Relaxed structures from a DFT study of the reaction SiHCl3* → SiHCl2* + Cl* on Ni/Si-terminated NiSi(111) precovered with 1.9 (EtCp) per nm²

They can include metastable forms and reference structures, such as a clean host or a free molecule. Learned potentials proposed many of the starting structures, and made any amorphous part.

A slab (C21H27Ni56Si64), relaxed in rev-vdW-DF2 with the first 68 atoms held:
168
Lattice="12.7812 0 0 -2.3901 12.0786 0 0 0 27.5" pbc="T T F"
Si 12.391 1.375 6
Si 5.402 4.395 6
Si 11.195 7.415 6
Si 4.207 10.434 6
Ni 7.761 0.351 6.214
Ni 0.773 3.371 6.214
Ni 6.566 6.391 6.214
Ni -0.422 9.41 6.214
Si 2.795 2.331 6.349
Si 8.588 5.351 6.349
Si 1.6 8.37 6.349
Si 7.393 11.39 6.349
Si 8.068 2.721 6.425
Si 1.08 5.741 6.425
Si 6.873 8.76 6.425
Si -0.115 11.78 6.425
Ni 10.09 1.681 6.56
Ni 3.102 4.701 6.56
Ni 8.895 7.721 6.56
Ni 1.907 10.74 6.56
Si 5.46 0.657 6.774
Si 11.253 3.677 6.774
Si 4.265 6.697 6.774
Si 10.058 9.716 6.774
Ni 4.741 2.824 7.511
Ni 10.534 5.844 7.511
Ni 3.546 8.863 7.511
Ni 9.339 11.883 7.511
Ni 1.213 1.257 7.78
Ni 7.007 4.277 7.78
Ni 0.018 7.296 7.78
Ni 5.811 10.316 7.78
Si 7.483 0.404 8.517
Si 0.494 3.424 8.517
Si 6.288 6.443 8.517
Si -0.701 9.463 8.517
Ni 8.646 2.4 8.731
Ni 1.658 5.42 8.731
Ni 7.451 8.439 8.731
Ni 0.463 11.459 8.731
Si 10.668 1.36 8.866
Si 3.16 1.75 8.942
Si 3.68 4.379 8.866
Si 8.953 4.77 8.942
Si 9.473 7.399 8.866
Si 1.965 7.789 8.942
Si 2.485 10.419 8.866
Si 7.758 10.809 8.942
Ni 5.182 0.71 9.077
Ni 10.975 3.73 9.077
Ni 3.987 6.749 9.077
Ni 9.78 9.769 9.077
Si 6.345 2.706 9.291
Si -0.643 5.725 9.291
Si 5.15 8.745 9.291
Si -1.838 11.765 9.291
Ni -0.167 1.853 10.028
Ni 5.627 4.873 10.028
Ni -1.362 7.892 10.028
Ni 4.432 10.912 10.028
Ni 9.087 0.286 10.296
Ni 2.099 3.305 10.296
Ni 7.892 6.325 10.296
Ni 0.903 9.345 10.296
Si 8.368 2.453 11.033
Si 1.38 5.472 11.033
Si 7.173 8.492 11.033
Si 0.185 11.512 11.033
Ni 3.751 1.446 11.237
Ni 2.536 7.46 11.245
Ni 9.539 4.448 11.251
Ni 8.332 10.508 11.263
Si 5.726 0.352 11.417
Si 11.02 0.802 11.45
Si 11.55 3.397 11.431
Si 4.512 6.371 11.447
Si 10.341 9.416 11.42
Si 4.054 3.775 11.459
Si 9.835 6.808 11.463
Si 2.861 9.799 11.454
Ni 6.076 2.717 11.578
Ni -0.922 5.754 11.585
Ni 4.886 8.735 11.564
Ni -2.126 11.782 11.577
Si 1.467 1.703 11.705
Si 7.273 4.725 11.729
Si 6.049 10.771 11.723
Si 0.254 7.766 11.761
Ni -0.502 9.928 12.529
Ni 7.618 0.884 12.601
Ni 0.672 3.892 12.605
Ni 6.43 6.903 12.589
Ni 8.713 8.379 12.806
Ni 1.76 11.313 12.821
Ni 10.001 2.367 12.89
Ni 2.922 5.246 12.87
Si 3.491 1.282 13.65
Si 7.918 10.41 13.64
Ni 11.454 0.367 13.658
Ni 4.554 3.341 13.681
Si 9.186 4.403 13.656
Ni 10.333 6.483 13.668
Si 2.189 7.299 13.658
Ni 3.412 9.363 13.665
Ni 1.13 1.255 13.798
Ni 6.853 4.669 13.86
Ni -0.14 7.749 13.93
Ni 5.635 10.725 13.864
Si 6.699 2.468 14.04
Si 12.058 2.59 14.047
Si -0.321 5.532 13.981
Si 5.576 8.516 14.017
Si 10.653 8.793 14.028
Si -1.911 11.188 13.997
Si 4.821 5.654 14.053
Si 3.612 11.708 14.057
Si 9.253 0.66 14.237
Si 2.267 3.382 14.227
Si 8.097 6.655 14.213
Si 1.2 9.543 14.181
C 5.93 7.681 15.734
C 7.064 1.628 15.76
C -0.191 3.349 15.771
C -0.49 4.849 15.832
C 5.005 6.439 15.837
C 6.165 0.368 15.864
C 8.508 1.091 15.979
C 1.371 3.335 15.977
C 7.364 7.12 15.952
H 11.263 5.106 16.128
H 5.168 0.573 16.287
H 4.018 6.662 16.265
H 9.156 1.822 16.489
H 1.721 2.42 16.48
H 8.891 4.642 16.532
H 0.018 7.475 16.523
H 8.029 7.839 16.457
H 5.69 8.408 16.531
H 7.684 10.705 16.547
H 6.814 2.353 16.556
H 12.111 2.81 16.612
C 5.833 5.458 16.614
C 4.619 11.48 16.641
C 0.579 5.442 16.696
C 7.134 5.83 16.703
C 5.912 11.874 16.727
C 1.626 4.591 16.759
H 5.431 4.52 17.007
H 4.229 10.538 17.035
H 2.409 7.616 17.2
H 2.572 4.781 17.27
C 8.248 5.059 17.338
C 0.4 6.792 17.311
C 7.045 11.122 17.354
H 10.826 0.695 17.696
H 9.631 6.708 17.726
H 7.831 4.193 17.878
H 6.643 10.259 17.91
H -0.425 6.728 18.046
C 1.637 7.405 17.957
C 9.129 5.896 18.273
C 7.93 11.98 18.266
H 1.387 8.357 18.447
H 9.91 5.271 18.731
H 2.075 6.739 18.716
H 8.71 11.365 18.737
H 9.729 0.376 19.064
H 8.533 6.347 19.081
